{"compound": "hexagonal ZrB2", "space_group": "P6/mmm, no. 191", "system": "vacancy-assisted K migration, on Zr's site, paired with a vacancy of Zr", "method": "PBEsol on r2SCAN geometries", "remark": "not checked against measurements; may not be converged with the cell's size", "impurity–vacancy binding energy (positive if attractive) [eV]": -0.33}
{"compound": "amorphous InGaO_x (In/Ga = 3/1)", "system": "O atom (bonded to 4 In; 2.66 Å from the defect) at interstitial H (charge -1; as H on metal; nearest metals In at 1.9 Å, In at 1.9 Å, In at 2.4 Å, In at 3.1 Å and In at 3.2 Å)", "method": "r²SCAN", "remark": "not checked against measurements; a learned potential made the glass; usually not the lowest form at this charge; without the cell's charged background, about 0.2 eV higher per unit of positive charge; with the core hole its sign may differ", "O 1s binding energy shift in the initial-state approximation, relative to the O mean in the pristine film [eV]": -0.35, "initial-state O 1s core-level binding energy shift relative to the same atom in the defect-free structure [eV]": -0.12}
{"compound": "aqueous oxidation of the Si-B bond of Si(OH)3-BH3⁻ (a cluster model of boron-doped silicon) by HO2⁻", "system": "3 further explicit waters, etchant at 1 mol/L, an alternative to the lowest path found, multistep oxidation", "method": "PBE0-D3(BJ)/SMD//B3LYP-D4", "remark": "this method missed its lab check; continuum solvation is poor at so high a charge", "Gibbs free energy barrier at 25 °C (largest rise from the reactants or any preceding minimum) [kJ/mol]": 83.8}
{"compound": "bare Pt(111) substrate", "system": "ordered monolayer of the thiol C7H8S (R-SH → RS* + ½ H2, R = benzyl), 4.28 molecules per nm², 2 per cell", "method": "rev-vdW-DF2", "remark": "not checked against measurements", "SAM formation energy per molecule vs the unfunctionalized surface and gas-phase precursor (negative if exothermic) [eV]": -1.90, "reaction energy per unit area relative to the uncoated surface and gas-phase molecules (negative = favorable) [eV/nm²]": -8.1, "surface work function prior to functionalisation [eV]": 5.99}
{"compound": "monoclinic HfO2(-111), starting from the bare surface, with 2 F put in place of O at 0.8 per nm²", "system": "recoil ejection of HfF from the surface, kick along the outward normal to the group HfF as a whole with ligands that it shared with its neighbours, which has 6 Hf-O and 2 F-Hf bonds to the surface and whose Hf lies 1.59 Å below the highest atom, 1.31 nm² cell at 0 K", "method": "r2SCAN molecular dynamics", "remark": "not checked against measurements; it probably comes clear as an ion, and the cost of making it neutral is counted; may be off, as the trajectory didn't conserve energy well; the threshold for a recoil of one of its atoms alone could be quite different", "Eth (Hf ejected as HfFO2) [eV]": 22.0}
{"compound": "MeOH adsorbed on hydroxylated α-Al2O3(0001), with 5.1 terminal OH and 5.1 bridging OH per nm²", "system": "coverage 0.73 per nm², intact", "method": "r2SCAN+rVV10", "remark": "a bond of the surface opens", "surface deformation energy [eV]": 1.02, "molecular deformation energy on adsorption [eV]": 0.05, "adsorbate-surface interaction energy E_int at the adsorbed geometry [eV]": -2.21, "dispersion component of the adsorption energy from the nonlocal correlation functional [eV]": -0.25, "ΔZPVE upon adsorption [eV]": 0.10, "highest harmonic wavenumber of the adsorbate [cm⁻¹]": 3369}
{"compound": "the reaction CH3OH* → CH3* + OH* on Rh(111) precovered with 1.9 (EtCp) per nm²", "system": "1.57 nm² cell", "method": "rev-vdW-DF2", "remark": "not checked against measurements", "ΔE_rxn (species adsorbed separately) [eV]": -0.13}
{"compound": "bare Ni(111)", "system": "Si atom (in SiH3; bonded to 3 H, and to 3 Ni of the surface) of the adsorbed product of the step SiH4 → SiH3* + H*, coverage 1.20 per nm²", "method": "r2SCAN ΔSCF on r2SCAN+rVV10 geometries", "remark": "not checked against measurements; the product may have lower forms", "Si 2p3/2 BE shift from Si with 4 bonded H neighbors in SiH4 vapor (WF of the adsorbate-free surface added) [eV]": -2.40, "initial-state Si 2p3/2 binding energy shift (vs. Si bound to 4 H in gaseous SiH4, work function of the adsorbate-free surface added) [eV]": 1.38, "final-state (FS) term of the Si 2p3/2 CLS (ref. Si bound to 4 H in SiH4 gas, adsorbate-free surface WF added) [eV]": -3.78}
{"compound": "amorphous InZnO_x (In/Zn = 1/2)", "system": "In atom (bonded to 5 O; 3.57 Å from the defect) at an O vacancy holding one H (charge -1; as H on metal; the missing O was bonded to 2 In and 2 Zn; nearest metals Zn at 1.9 Å, In at 2.1 Å, Zn at 2.4 Å, In at 2.5 Å and Zn at 2.9 Å)", "method": "LAK on r2SCAN geometries", "remark": "such values missed their lab check, which had only other elements; a learned potential made the glass; it may ionize in a larger cell; metals trap two of the electrons, and in HSE06 such forms are almost never as stable as charge +1; includes a lasting rearrangement of the glass; the sign means little, as η is near 1", "¹¹⁵In NQCC (C_Q) [MHz]": 182}
{"compound": "OH⁻-mediated Ge–Si bond breaking with N(CH3)4⁺ participation in the SiGe model compound GeH(SiH3)2-SiH3 in water", "system": "3 further explicit waters, etchant at 1 mol/L, its parts already together, an alternative to the lowest path found, associative path", "method": "ωB97M-V/SMD//B3LYP-D4", "remark": "this method missed its lab check; the vibrations don't confirm a saddle; ωB97M-V's barriers for Ge and SiGe are far above those from measured etch rates", "Gibbs free energy barrier at 25 °C (largest rise from the reactants or any preceding minimum) [kJ/mol]": 119.3}
{"compound": "bilayer of HfSSe (S-Hf-Se from the bottom) on GaSe sliding from AbbA BaC to AbbA CbA stacking", "system": "sites lettered from the bottom, anions in capitals, strained to a common lattice", "method": "rev-vdW-DF2", "remark": "not checked against measurements; sensitive to the choice of valence shells", "interlayer binding energy (in AbbA CbA stacking) [meV/Å²]": 17.21, "ΔE_slide from AbbA CbA stacking [meV per unit cell]": 20.91, "sliding barrier per area (out of AbbA CbA stacking) [meV/Å²]": 1.738, "ΔE_slide out of AbbA BaC stacking [meV per unit cell]": 7.52, "peak interlayer shear stress (out of AbbA CbA stacking) [MPa]": 358}
{"compound": "bare (10-10) face of GaN", "system": "surface Ga atom (bonded to 3 N, and to O of the adsorbate; 0.1 Å above the adsorbate-free surface's top heavy atom) beside reacted iPrOH (split into C3H7O (on Ga) and H (on N)), coverage 1.01 per nm²", "method": "PBEsol ΔSCF on r2SCAN+rVV10 geometries", "remark": "its lab check passed, but had no case like this; other products may be lower", "Ga 2p3/2 BE shift from the substrate signal [eV]": 0.13}